Calculated properties

Compound & Symmetry & System & Functional & Remark & Result \\
\hline
SiC & P63mc & Ta on Si's site at the Si core of the basal 30° Shockley partial, 4H polytype, Burgers vector 1/3⟨1-100⟩, line along ⟨11-20⟩, glide plane (0001), core structure: glide set, with its core atoms paired along the line, one defect per 12.3 Å of line & HSE06 on r²SCAN geometries & the same calculation in r2SCAN missed its lab check in Si & binding energy to the dislocation in charge state +1 (positive = attractive) 0.75 eV; binding energy to the dislocation in charge state 0 (positive = attractive) 1.15 eV \\
aqueous complex-formation reaction Fe(C2H4NO2)(H2O)4⁺ + C2H4NO2⁻ = Fe(C2H4NO2)2(H2O)2⁰ + 2 H2O & - & ligand, in any protonation state: glycinate & ωB97M-V/C-PCM//B3LYP-D4 with no outer waters & the same calculation in ωB97M-V/SMD missed its lab check & log K for binding at 25 °C 12.7 \\
rhombohedral BaTiO3 & R3m & Ru on Ti's site & HSE06 hybrid DFT & less sure for a partly filled d or f shell; a charge may not be stable; the host's gap is unsure & (+4/+3) transition level above the valence band 0.05 eV; (+4/+3) transition level below the conduction band 4.11 eV \\
bare NiAl(110) surface & - & ordered monolayer of the phosphonic acid C8H19O3P (R-PO(OH)2 → RPO3* + H2, R = octyl), surface density 4.33 molecules per nm², 1 in each cell & optB88-vdW on rev-vdW-DF2 geometries & this kind of calculation missed its lab check; such changes were mostly too negative; noisy by about 0.05 eV & work function change upon coating -2.01 eV \\
gaseous Zr(NH2)3(NMe2) & - & name: triamido(dimethylamido)zirconium & binary-encounter-Bethe (BEB) theory on G0W0 levels//ωB97X-D3(BJ) & not checked against measurements & Maxwell-averaged electron ionisation rate coefficient ⟨σv⟩ at Te = 2 eV 1e-15 m³/s; Maxwell-averaged electron ionisation rate coefficient ⟨σv⟩ at Te = 3 eV 6.7e-15 m³/s; Maxwell-averaged electron ionisation rate coefficient ⟨σv⟩ at Te = 5 eV 3.7e-14 m³/s; Maxwell-averaged electron ionisation rate coefficient ⟨σv⟩ at Te = 10 eV 1.7e-13 m³/s \\
wurtzite ZnO & P63mc & Nb on Zn's site, in its lowest form at each charge & HSE06 hybrid DFT & not checked against measurements & lowest diagonal component of the elastic dipole tensor in its principal axes, for charge state +3 and a Fermi level at the valence band edge (positive if it swells the crystal) 12.9 eV; intermediate principal value of the elastic dipole tensor (positive = expansive) for charge state +3, Fermi level at the VBM 19.7 eV; highest elastic dipole principal value for the defect with charge +3, Fermi level at the top of the valence band (expansion positive) 19.7 eV \\
gaseous CoFCl & - & name: chlorofluorocobalt & G0W0@ωB97X-D3(BJ)//ωB97X-D3(BJ) & not checked against measurements & binding energy of occupied level 7 counted down from the HOMO, degenerate levels counted once 14.5 eV; binding energy of occupied level 8 counted down from the HOMO, degenerate levels counted once 14.6 eV; binding energy of occupied level 9 counted down from the HOMO, degenerate levels counted once 15.6 eV; binding energy of occupied level 10 counted down from the HOMO, degenerate levels counted once 16.3 eV; binding energy of occupied level 11 counted down from the HOMO, degenerate levels counted once 17.0 eV; binding energy of occupied level 12 counted down from the HOMO, degenerate levels counted once 24.8 eV \\
O vacancy with 2 La in place of 2 Hf beside it near the interface of orthorhombic HfO2(100) on amorphous SiO2 & - & 0.3 Å from interface 1, on the orthorhombic HfO2 side & HSE06 hybrid DFT & one site in one model; this method missed its lab check & ε(0/-2) above the valence band of orthorhombic-phase HfO2 4.81 eV \\
InAlP2 & P-4m2 & Ir_In defect & DD-RSH-CAM & - & E_ZPL (hole capture, initial charge -1) 1.40 eV; relaxation energy for hole capture in charge state -1 0.19 eV; ⟨ħω⟩ (h⁺ capture, initial q = -1) 36 meV; Huang–Rhys factor S (lower bound, hole capture, q = -1) 5.3; classical activation energy for non-radiative capture of a hole by the defect with charge -1 1.92 eV; PL band maximum ħω_max for radiative capture of a VBM hole in charge state -1 1.21 eV \\
ZnTe & F-43m & Vac_Zn–Vac_Zn center, most stable geometry for each charge state & r2SCAN meta-GGA & the pair may not be bound; not checked against measurements & lowest diagonal component of the elastic dipole tensor in its principal axes, for charge state -3 and a Fermi level at the valence band edge (positive if it swells the crystal) -11.9 eV; intermediate principal value of the elastic dipole tensor (positive = expansive) for charge state -3, Fermi level at the VBM -8.0 eV; highest elastic dipole principal value for the defect with charge -3, Fermi level at the top of the valence band (expansion positive) -7.1 eV \\
a-InZnO (In:Zn = 1:3) & - & O atom (bonded to 3 In and 1 Zn at 2.07 to 2.26 Å), no defects, quench #6 & r2SCAN meta-GGA & such values missed their lab check; a learned potential made the glass & C_Q(¹⁷O) -2.31 MHz; quadrupole asymmetry parameter η 0.44 \\
(101) surface of α-cristobalite SiO2 with 4.9 Q³ silanols/nm² & - & band of the O-H stretch of hydrogen-bonded OH bonded to Si (one mode per cell) at the reacting site after the step O-Hf(C5H5)(NMe2)(OH)* + H2O → O-Hf(C5H5)(OH)2* + HNMe2 (earlier: HfCp(NMe2)3 binds at O-H and loses NMe2 as HNMe2, then H2O replaces the grafted group's NMe2 with OH, releasing HNMe2), 1.6 nm² per periodic cell & DFT (PBEsol) & not checked against measurements; the product may have lower forms; rough, from few k-points & in-plane infrared intensity Ix + Iy per cell 1700 km/mol \\
Ni(dmap) adsorbed on Ni/Si-terminated NiSi(111) precovered with 13.0 Si per nm² & - & 1.54 nm² cell, dmap: 1-dimethylamino-2-propoxide & rev-vdW-DF2 & this method missed its lab check on clean surfaces; the surface itself rearranges; the search may have missed a lower arrangement of the layer; the clean surface's cell may differ in width & ΔΔE_ads vs. clean surface (positive = weaker binding) 0.18 eV \\
amorphous In-Ga oxide (In:Ga = 1:2) & - & O atom (bonded to 1 In and 2 Ga; to 2 In and 2 Ga without the defect; 3.73 Å from the defect) at an O vacancy (charge +2; the missing O was bonded to 3 In and 1 Ga; nearest metals In at 2.3 Å, In at 2.3 Å, Ga at 2.5 Å, In at 2.9 Å and Ga at 3.6 Å) & r2SCAN meta-GGA & not checked against measurements; a learned potential made the glass; includes a lasting rearrangement of the glass; without the cell's charged background, about 0.2 eV higher per unit of positive charge; with the core hole its sign may differ & initial-state chemical shift of the O 1s binding energy from its mean in the defect-free film -0.02 eV; O 1s BE shift (initial state only, same atom, defective minus pristine) 0.17 eV \\
CH3C(O)CHC(CH2)O adsorbed on Al/Cu-terminated θ-CuAl2(101) & - & - & r²SCAN+rVV10//rev-vdW-DF2 & the same calculation in rev-vdW-DF2 missed its lab check & formation energy relative to CH4(g), H2O(g) and H2(g) 4.31 eV \\
NH2 adsorbed on a bare TaC(100) slab & - & 0.78 intact molecules per nm² & r²SCAN+rVV10 & this method missed its lab check & adsorption energy (negative if bound) -3.13 eV \\
Ge dangling bond with two Ge and one Si back-bond near the SiO2/Si0.25Ge0.75(001) interface, the Si0.25Ge0.75 relaxed & - & 0.5 Å into the Si0.25Ge0.75 from interface 2, total charge 0, reaction: Ge• + HF → Ge-F + H & LC-ωPBE & one path at one site in one model; a route with other bond changes is lower; not checked against measurements & activation energy of the forward reaction 2.14 eV; activation energy of the reverse reaction 0.84 eV \\
ZrB2 & P6/mmm & lanthanum diffusion by exchange with a vacancy, Zr-site substitutional–vacancy pair, vacancy also on the Zr site & optB86b-vdW on r²SCAN geometries & not checked against measurements; may not be converged with the cell's size & Eb(solute–vacancy), with Eb > 0 for attraction 0.01 eV \\
exchange reaction WH3Br2(g) + AlH3(g) → WH4Br(g) + AlH2Br(g) & - & - & ωB97M-V//ωB97X-D3(BJ) & not checked against measurements; strong spin-orbit coupling is left out & reaction enthalpy ΔHr (298 K) -6.9 kJ mol⁻¹; ΔG_rxn (100 °C, 1 bar) -14.4 kJ mol⁻¹; ΔG_rxn (200 °C, 1 bar) -16.7 kJ mol⁻¹; ΔG_rxn (300 °C, 1 bar) -19.2 kJ mol⁻¹; ΔG_rxn (400 °C, 1 bar) -21.7 kJ mol⁻¹ \\
the reaction Ru(acac)2(CO)2(g) + 10/3 O3(g) → Ru(s) + 4 CO2(g) + 8 CO(g) + 7 H2(g) & - & acac: acetylacetonate & r²SCAN+rVV10//rev-vdW-DF2 & this method missed its lab check, putting depositions too far uphill & ΔE_elec of reaction -13.19 eV; Gibbs free energy change at 200 °C for gaseous reactants and products each at 1 bar -24.70 eV; Gibbs free energy change at 300 °C for gaseous reactants and products each at 1 bar -26.73 eV; Gibbs free energy change at 400 °C for gaseous reactants and products each at 1 bar -28.76 eV \\
a-InGaO (In:Ga = 1:5) & - & H atom (neighbours Ga at 1.62 Å (which has 4 O), Ga at 1.89 Å (4 O); nearest O at 2.48 and 2.63 Å) at an O vacancy with one H 3.2 Å away (charge -1; as H on metal; the missing O was bonded to 3 Ga; the metals nearest to the vacant site are Ga at 1.6 Å, In at 1.8 Å, Ga at 2.1 Å, Ga at 3.1 Å and Ga at 3.4 Å) & HSE06 on r²SCAN geometries & such values missed their lab check, which had only other elements; a learned potential made the glass; metals trap two of the electrons, and in HSE06 such forms are almost never as stable as charge +1 & C_Q(²H) 0.093 MHz; quadrupole asymmetry parameter η 0.04 \\
amorphous In-Ga-Zn oxide (In:Ga:Zn = 2:3:1) & - & Ga atom (bonded to 4 O; 3.83 Å from the defect) at an O vacancy holding one H (charge -1; as H on metal; the missing O was bonded to 2 In, 1 Ga and 1 Zn; nearest metals In at 1.7 Å, Zn at 2.2 Å, Ga at 2.3 Å, In at 3.1 Å and Ga at 3.4 Å) & LAK on r²SCAN geometries & such values missed their lab check; a learned potential made the glass; it may ionize in a larger cell; metals trap two of the electrons, and in HSE06 such forms are almost never as stable as charge +1 & ⁷¹Ga quadrupolar coupling constant C_Q -16.0 MHz \\
β-Si3N4(0001) with surface group densities of 6.0 nm⁻² for NH2 and 6.0 nm⁻² for NH & - & etch step (*N)2(*NH)SiF + HF(g) + H2O(g) → (*N)2SiF2···*NH2 + H2O(g) (HF adding across the Si-N back bond (to *NH), with H2O as the proton's relay; biaxially strained by -4%), A_cell = 1.38 nm² & r²SCAN+rVV10 & other bonds change too & highest occupied energy level of the slab relative to vacuum after the reaction step and removal of any gaseous product -4.40 eV; lowest unoccupied orbital energy ε_LUMO of the slab relative to E_vac (post-step, any volatile product removed) -0.68 eV; outward dipole difference per cell, μ_final − μ_initial, between the surfaces after and before the step, with any gaseous product desorbed -0.08 e Å \\
single Na adatom on TiN(111) with 1 ML of O occupying the sites of the next N layer & - & - & transition-state theory on r²SCAN+rVV10 & this method missed its lab check on barriers; an idealized termination & adatom hop rate per path along the easy diffusion direction at 25 °C 1e+10 s⁻¹; adatom hop rate per path along the easy diffusion direction at 100 °C 3.4e+10 s⁻¹; adatom hop rate per path along the easy diffusion direction at 250 °C 1.3e+11 s⁻¹ \\
a single In adatom on Os(0001) & - & - & r²SCAN+rVV10 & - & nearest Os neighbor distance at the minimum-energy binding site 2.81 angstrom; adatom z coordinate at its ground-state site, with the clean surface's topmost atom at z = 0 2.28 angstrom; q_Bader at the most stable adsorption site 0.45 e; Hirshfeld spin moment (absolute value) of the adsorbed atom at its global-minimum adsorption site 0.00 μ_B; E_hcp − E_fcc -0.078 eV \\
boron on Si sites in the tetragonal WSi2(110) / N-terminated TiN(111) coincidence interface & - & solute coverage 1 atom per 0.71 nm², 4:9 coincidence cell, 0.2° rotation, TiN strained 1.2% and 0.4% & r2SCAN meta-GGA & this method missed its lab check; an idealized interface, with no sites tried inside the TiN; the fracture surfaces are metastable & Rice-Wang change in cleavage work per impurity atom (negative when embrittling), impurity left on the TiN side of the cleaved interface -0.38 eV; change in interfacial work of separation ΔW_sep per area, solute on the TiN side after fracture -0.09 J m⁻² \\
bare Pd(111) surface & - & reaction N2H4 → NH2* + NH2* (dissociative adsorption), in-plane supercell area 1.05 nm² & rev-vdW-DF2//r²SCAN+rVV10 & not checked against measurements; its electronic state is in doubt & ΔE_ads before reaction (negative if bound) -1.24 eV; reaction energy from separated reactants to product -1.97 eV \\
layered hexagonal AlN co-doped with 12.5 cat% Li and 12.5 cat% Ta, held flat & - & zero pressure, one Al36Li6Ta6N48 SQS & r2SCAN meta-GGA & not checked against measurements & energy relative to the wurtzite phase 51.1 meV per formula unit \\
pristine Mo(110) & - & N atom (bonded to H, C and Si, and to Mo of the surface; one of 2 alike) of intact adsorbed SiH2(NHtBu)2, surface concentration Γ = 0.65 nm⁻² & r²SCAN+rVV10 & at best metastable, as a reacted form is lower & N–H bond length 1.02 angstrom; N–C bond length 1.50 angstrom; N–Si bond length 1.80 angstrom; adsorbate–substrate bond distance d(N–Mo) 2.51 angstrom; height z (z = 0 at the top heavy atom of the adsorbate-free surface) 2.6 angstrom \\
single-layer GeTe with the SnS-type structure & - & optimized from a polar starting geometry & DFT (PBEsol) & not checked against measurements & calculated band gap 0.6 eV \\
reaction SiH4* + I* → SiH3* + HI* on Si-terminated tetragonal MoSi2(112) precovered with 5.6 I per nm² & - & slab cell with a surface area of 1.24 nm² & harmonic transition-state theory on optB88-vdW//rev-vdW-DF2 & the same calculation in rev-vdW-DF2 missed its lab check on clean surfaces' barriers; the surface itself rearranges; the layer rearranges into a higher form than its reference, and a lower one may exist; the search may have missed a lower arrangement of the layer & log10 of the forward rate constant in site⁻¹ s⁻¹ at 200 °C and unit coverages -3.2; log10 of the forward rate constant in site⁻¹ s⁻¹ at 300 °C and unit coverages -0.5; log10 of the forward rate constant in site⁻¹ s⁻¹ at 400 °C and unit coverages 1.4 \\
fluorinated α-Al2O3(0001) with 5.1 terminal F and 5.1 bridging F per nm² & - & recoil ejection of Al from the surface, kick along the outward normal to Al, 5 Al-O and 1 Al-F bonds to the surface, 3.24 Å below the highest atom, 1.37 nm² cell at 0 K, one trajectory at 24.94 eV recoil & r²SCAN molecular dynamics & - & ΔPE at 78.66 fs 15.83 eV; ΔPE at 87.36 fs 16.67 eV \\